BaMg$_{6}$Ag$_{2}$ (P4/mmm), neutral vacancy on the silver sublattice, supercell size: 36 atoms | r²SCAN | average DOS within approximately ±0.4 eV of the Fermi level: 0.487 states/eV per atom
DyAl$_{3}$ (Pm$\bar{3}$m) | PBEsol | atomic volume: 18.5 Å³ per atom
Rb2VSe5 (C2), (001) surface, 4.9 Å film | r²SCAN+rVV10 (remark: not the ground state) | magnetization M: 0.12 μ_B/atom
PZO (P2$_{1}$/c), (010) surface, 11.1-Å-thick slab | HSE06 | calculated min. direct gap: 3.919 eV